First-principles data

## Th2Pt3CuAl4 (#115)
DFT-r2SCAN results
formation energy from the elements: -1.02 eV per atom

## Cs2Te2O5 (#61)
DFT-r2SCAN results
formation energy from the elements: -1.46 eV per atom

## CaCdInCl5 (#15)
r²SCAN+rVV10 results
formation energy from the elements: -1.78 eV per atom

## V3FePd12 (#123)
DFT-r2SCAN results
formation energy from the elements: -0.25 eV per atom

## LaNiO3 (#127)
r²SCAN+U results
formation energy from the elements: -2.46 eV per atom

## Sr2Ca6IrAu (Fm-3m)
DFT-r2SCAN results
formation energy from the elements: -0.30 eV per atom

## FeIn2Te4 (#121)
r²SCAN+rVV10 results
formation energy from the elements: -0.30 eV per atom

## CrPd2 (#71)
DFT-r2SCAN results
formation energy from the elements: -0.16 eV per atom